{"formula": "Ne–Ti pair (neutral atoms, isolated)", "case": "lowest-energy electronic solution found, classical scattering integral over the repulsive part of the pair potential, energy as E_CM", "xc": "scalar-relativistic r2SCAN", "remark": "not checked against measurements", "momentum-transfer cross section at 100 eV [Å²]": 2.56, "momentum-transfer cross section at 300 eV [Å²]": 1.37, "momentum-transfer cross section at 1000 eV [Å²]": 0.655, "momentum-transfer cross section at 3000 eV [Å²]": 0.277}